Computed values

MoNbN₂ in P6̄m2, -1% biaxial strain in the (0001) plane by r2SCAN meta-GGA → near-Fermi-level density of states (DOS, window half-width ≈ 0.2 eV) 0.503 states/eV per atom, average band velocity magnitude at EF 3.679 10⁵ m/s, ΔE vs. the undeformed cell 4.765 meV per atom, average of the two in-plane principal stresses (tension taken as positive) -7.173 GPa
InGaSSe in P3m1, +4.5% biaxial strain in the (0001) plane, other dimensions held by HSE06@PBE (remark: doubtful: a single step from semilocal orbitals may not be sound here) → calculated minimum direct band gap 0.663 eV
Al₂ScBiO₆ in P2₁/c by r2SCAN+D3(BJ) (remark: doubtful: it includes the strain energy of another functional's geometry) → heat of formation -2.74 eV atom⁻¹
Ge₉SnSi₂ in Cm, +3% uniaxial strain along [010] by DFT (PBEsol) → calculated band-gap energy 0.00 eV
Mn3Ga in Pm by DFT (PBEsol) → cell volume per atom 11.7 Å³ per atom
ScYSi₂O₇ in C2 by HSE06 hybrid DFT → calculated band-gap energy 6.81 eV
SnO, sheet, +2.25% uniaxial strain in its plane, at right angles to a shortest lattice vector, other dimensions held by DFT-LDA → ionisation energy 5.51 eV
Pd2InSb in Pmma by PET-OMat-S (machine-learned potential) (remark: without LO-TO splitting) → ω_max(Γ) 158 cm-1
CoPd in P-3m1 by DFT (PBE) → calculated band-gap energy 0.00 eV [experimental value: Pd0.5Co0.5 (alloy): band gap 0 eV (metallic, no gap)]
Mo₂Nb₃CN₄ in Amm2 by WC → near-Fermi-level density of states (DOS, window half-width ≈ 0.2 eV) 0.208 states/eV per atom
FeTa₃S₆ in P6₃22, no spin by DFT (PBE) → near-Fermi-level density of states (DOS, window half-width ≈ 0.4 eV) 0.399 states/eV per atom
Pt₃PbS₄ in Pmmm by DFT-LDA → cell volume per atom 20.4 Å³ per atom
ScNi2Al10 in Cmcm by DFT (PBE) → net magnetic moment μ 0.00 μ_B/atom
Al4N3P in P-43m by r2SCAN meta-GGA → bulk modulus 162 GPa
cobalt sulfoantimonide in P2₁3 by DFT (PBEsol) → CBM effective mass 6.34 m0
ZnMgO₂ in R3̄m, +2% biaxial strain in the (0001) plane, other dimensions held by DFT (PBEsol) → ΔE vs. the undeformed cell 9.212 meV per atom, average of the two in-plane principal stresses (tension taken as positive) 7.707 GPa